Crystal  Space group  Case  Theory  Remark  Result
CaPb2SnTe4  P4/mmm  -  PBEsol  doubtful  mean electronic relative permittivity 25.53; long-wavelength refractive index (mean over directions) 5.053
ordered Sr₀.₅Ca₀.₅SbO₂Cl  Amm2, #38  -  r²SCAN  -  hole mass (harmonic mean over directions) 2.411 m_e
Sr₂ScO₃Cl  P4/nmm, #129  -  PBEsol  -  bulk modulus 80 GPa
ordered Cs₀.₅Rb₀.₅LiZnO₂  C222, #21  [001] axis strained by +2%, remaining dimensions unchanged  DSH  -  calculated band gap 5.60 eV
CuAgZnGeS₄  I4̄, #82  -  mBJ  -  electron effective mass 0.28 electron masses
Al4PAs2Sb  R3m  at 3 GPa  PET-OMAD-S (machine-learned potential)  -  mean lattice thermal conductivity at 300 K 18.35 W/(m K); lattice thermal conductivity across the c axis at 300 K 22.36 W/(m K); mean lattice thermal conductivity at 300 K with a single isotope of each element 18.45 W/(m K)
Mg3RhCd2  P4/mmm  -  PBEsol  -  density of states within about 0.2 eV of the Fermi level 0.313 states/eV per atom
HfTi₂Te₆  P3̄1m, #162  -  HSE06+D3(BJ)  -  density of states within about 0.2 eV of the Fermi level 0.284 states/eV per atom; shear modulus (Hill average) 31.93 GPa; Young's modulus (Hill average) 75.91 GPa; elastic constant C11 92.31 GPa; elastic constant C12 18.24 GPa; elastic constant C13 18.93 GPa